compound & space group & system & functional & remark & net p spin on the atom (in its PAW sphere) [electrons] \\
\hline
α-quartz silicon(IV) oxide & P3221 & Si vacancy defect (v_Si), charge -3, spin 1/2, about C1 symmetry, nucleus: O with 2 Si at 1.59 to 1.65 Å, 4.97 Å from the atom with the most spin & hybrid DFT (HSE06) & HSE06, which gave the structure, may spread the hole too far & 0.009 \\